{"formula": "BaAg5Zn2", "sg": "Immm", "case": "(010) slab, 11.4 Å film", "xc": "PBEsol", "surface energy σ [J m-2]": 0.9}
{"formula": "Nb8Ge", "sg": "Fmmm", "case": "neutral Nb vacancy (next to 2 Ge and 12 Nb), 36-atom cell", "xc": "PBEsol", "mean density of states in a window of roughly ±0.4 eV centred on E_F [states/eV per atom]": 0.979}
{"formula": "Fr2KAlCl6", "sg": "Fm-3m", "xc": "GAM", "electron band mass [m_0]": 0.40}
{"formula": "Hg6Zn5CdSe4Te8", "sg": "Fmm2", "xc": "PBEsol", "volume per atom [Å³/atom]": 30}